Calculated properties

crystal & space group & case & functional & remark & result & experimental value \\
\hline
K2CdSiS4 & I-42m & - & PET-MAD-S 1.6 (machine-learned potential) & - & volume 28 Å^3/atom & - \\
rhombohedral AlB$_4$NAs$_4$ & R3m, #160 & at 5 GPa & GFN1-xTB (tight binding) & - & volume 13 Å^3/atom & - \\
NiPt2 & Cmmm & - & PBEsol+SOC & - & magnetic moment per atom 0.3 μ_B/atom & - \\
triclinic Sn$_4$Ge$_{10}$SiC & P1, #1 & -1.5% biaxial strain in the (001) plane & r²SCAN & - & volume 23 Å^3/atom & - \\
rhombohedral titanium(III) sulfide (Ti$_2$S$_3$) & R-3, #148 & +3% uniaxial strain along [11-20], other dimensions held & r2SCAN+D3(BJ)-ATM & - & calculated band gap 0.0 eV & - \\
montroydite (HgO) & Pnma & -1.5% uniaxial strain along [100] & r2SCAN+rVV10 & - & strain energy 1.049 meV atom⁻¹; uniaxial normal stress (compression negative) -1.342 GPa & - \\
Cu2MnHfS4 & I-42m & +2% biaxial strain in the (010) plane & HSE06 & - & hole effective mass (harmonic mean over directions) 1.267 m0; largest atomic spin magnetic moment 4.470 μ_B; strain energy 5.215 meV atom⁻¹; mean biaxial stress (tension positive) 2.005 GPa & - \\
tetragonal Mn$_2$In$_3$ & P4/m, #83 & - & HISS & not the ground state & magnetic moment per atom 1.7 μ_B/atom & - \\
orthorhombic La$_3$NbO$_7$ & Pnma, #62 & - & HSE12 & - & calculated band gap 4.9 eV & La3NbO7 (phase not stated): band gap 3.9 eV (powder) \\
tetragonal Co$_3$Pt$_5$ & P4/mmm, #123 & - & GGA-PBEsol & - & density 17.76 g/cm^3; average distance from each atom to its closest neighbor 2.596 Å; lattice parameter a 2.690 Å; average of the 12 shortest interatomic distances from the Pt site 2.695 Å & - \\
Pb2STe & R-3m & R-3m order with 38% unlike pairs & GGA-PBEsol & - & energy measured from that of the R-3m ordering with an unlike-pair fraction of 25% -0.400 meV atom⁻¹ & - \\
trigonal AlGaN$_2$ & P3m1, #156 & P3m1 order with 50% unlike pairs & r2SCAN+D3(BJ) & doubtful: it includes the strain energy of another functional's geometry & energy measured from that of the P3m1 ordering with an unlike-pair fraction of 25% 0.662 meV atom⁻¹ & - \\